Li24CoNb7O28 (space group P1) by r²SCAN → magnetic moment per atom 0.00 μB per atom
Ba2Zn5Ge3 (space group P4mm) by r²SCAN+rVV10 → magnetic moment per atom 0.00 μB per atom
Ni7GeAs2 (space group I4/mmm) by r²SCAN → formation energy per atom -0.23 eV/atom
A15 Nb3Te(100) surface by r²SCAN → specific surface energy 1.90 J/m2
HgZn4Se5 (space group I-4) by derived from a search for surface states (r²SCAN+rVV10) (remark: may differ on a face or cut of like energy) → semi-local surface gap normalised to the bulk value, Eg,surf/Eg,bulk 100 %
Yb3PbO(100) surface (space group Pm-3m) by RPBE → ΔE_ads of undissociated CO at the RPBE level -0.48 eV
CaCu2Si2(112) surface (space group I4/mmm) by BEEF-vdW, on RPBE's structures → COOH adsorption energy (BEEF-vdW) -1.43 eV, BEEF-vdW adsorption energy of COOH relative to that of HCOO 0.72 eV, HCOO adsorption energy (BEEF-vdW) -2.15 eV
CuSbS (space group Pnma) by r²SCAN+rVV10 → ρ 5.43 g/cm3, formation energy ΔEcp relative to the most competing phases 49 meV atom⁻¹, cohesive energy (E_coh) 3.51 eV/atom, total density of states (TDOS) at EF 0.02 per eV per atom
VFe2B4(114) surface (space group Immm) by r²SCAN → work function Φ 4.51 eV
Cs2K2TeO5 (space group P4_2/mnm), interstitial carbon by r²SCAN → V(host + one C atom) − V(host) 31.1 Å^3, ΔM_tot of the cell on adding one C atom 0.00 Bohr magnetons
BaMg2(PO4)2 (space group P2_1/c), spin-unpolarized by r²SCAN0 → atomic volume 14.2 Å^3/atom
Hf6Pb2Si (space group P-62m) by a learned potential, on slabs that it relaxed and DFT didn't → ⟨γ⟩_Wulff (MLIP-relaxed slabs, not DFT-relaxed) 1.97 J/m2, relative area of the predominant {hkl} family on the equilibrium crystal shape (ECS), from MLIP-optimized slabs without DFT reoptimization 36.1 %, flatness of the equilibrium crystal shape from slabs relaxed with a machine-learning potential rather than DFT 1, elongation of the equilibrium crystal shape from slabs relaxed with a machine-learned potential rather than DFT 1.1, sphericity of the equilibrium crystal shape from slabs relaxed with a machine-learning potential rather than DFT 0.97